Computed values

r2SCAN+rVV10 gives the band of the bend of OH bonded to Si (mixed with the Si-O stretch of OH bonded to Si; motion of the slab's own bonds; the higher in wavenumber of 2 such; one mode per cell) at the reacting site after the step O-H* + O-SiMe2(NMe2)* → (O)2SiMe2* + HNMe2 (earlier: SiMe2(NMe2)2 binds at O-H and loses NMe2 as HNMe2) on amorphous SiO2 surface carrying 4.1 × 10¹⁴ OH/cm² (1.5 nm² surface cell) (remark: one small patch, and a learned potential made the glass; the product may have lower forms) a relative contribution of the named vibration to the band of 36 %.
r2SCAN+rVV10 predicts that the band of the bend of OH bonded to Si (mixed with the motion of the slab's own bonds; 4 modes per cell) on Si(100)-(2×1):H,OH (one of each per dimer, OH at the same end of every dimer in a row) (1.2 nm² surface cell) has a relative contribution of the named vibration to the band of 76 %.